{"formula": "a-InGaZnO4 cooled at a rate of 270 × 10¹² K/s", "case": "O atom (bonded to 3 In and 1 Ga; 2.68 Å from the defect) at an O vacancy holding one H (charge -1; as H on metal; the missing O was bonded to 2 In, 1 Ga and 1 Zn; nearest metals In at 1.9 Å, Ga at 1.9 Å, Zn at 2.0 Å, In at 2.7 Å and Ga at 3.6 Å)", "xc": "HSE06 on r2SCAN geometries", "remark": "such values missed their lab check; a learned potential made the glass; it may ionize in a larger cell; metals trap two of the electrons, and in HSE06 such forms are almost never as stable as charge +1", "¹⁷O quadrupolar coupling constant C_Q [MHz]": 3.18}